compound	space group	case	functional	remark	result
cubic Bi2Pd3S2	I213, no. 199	point defect Pd_i^{0}, supercell of 28 atoms	HSE06	-	DOS near EF (about ±0.4 eV) 0.214 states/eV per atom
rhombohedral Cl2IK	R-3m, no. 166	point defect I_Cl^{0}, relative to the pure elements, supercell of 28 atoms	r2SCAN+rVV10	doubtful: it includes the strain energy of another functional's geometry	formation energy E_f 0.45 eV
tetragonal AgGa4Y2Zn3	P-4m2, no. 115	point defect Cd_Zn (4-fold site), 1 out of 12	LDA	doubtful: it includes the strain energy of another functional's geometry	substitutional energy 0.26 eV
orthorhombic CuIrLa2Mg4	Amm2, no. 38	point defect V_Mg^{0} (next to 1 Cu, 2 Ir, 5 La and 4 Mg), relative to the pure elements, supercell of 24 atoms	PBEsol	-	formation energy E_f 1.79 eV
Sc2MnRh3	Cmmm	-	PBEsol	-	length of lattice vector a 4.361 angstrom; lattice parameter b 13.14 angstrom; lattice parameter c 3.179 angstrom; crystal density 8.266 g/cm^3; nearest-neighbor distance averaged over all atoms 2.666 angstrom; minimum atomic pair distance r_min 2.655 angstrom
tetragonal AgGa2Pt2(100)	P4/mbm, no. 127	3.7 Å thin film	r2SCAN	-	E_surf 1.51 J m⁻²
monoclinic K2MgSe4Zr	P2/m, no. 10	-	r2SCAN	-	mean interatomic distance between selenium and its 3 nearest neighbouring atoms 2.747 angstrom
tetragonal Ga2S2Te	I41md, no. 109	point defect Ti_Ga, 1 out of 12	HSE06	-	theoretical largest energy gap near the Fermi level 1.776 eV; theoretical energy separation between the highest filled and lowest empty states 1.776 eV; total spin magnetic moment of the cell 1 μB; maximum local spin moment 0.846 μB
Li4Ba4Bi3Sb	I4mm	-	SevenNet-0 (machine-learned potential)	-	volume 32.1 Å³/atom
Sr2V2O7	C2/m	(110) surface, 5.9 Å film	HSE06	-	electron affinity χ 2.21 eV
trigonal AsGa2In2Sb3(11-20)	P3m1, no. 156	6.6 Å thin film	LDA	-	valence band maximum below the vacuum level 5.09 eV
Fe5SbAs3	Imm2	-	r2SCAN	-	mean interatomic distance between arsenic and its 7 nearest neighbouring atoms 2.585 angstrom